Computed values

With r2SCAN meta-GGA, we obtain for Mg5In (R32, No. 155) an electronic DOS in a window of about ±0.2 eV centered on the Fermi energy of 0.405 states/eV per atom.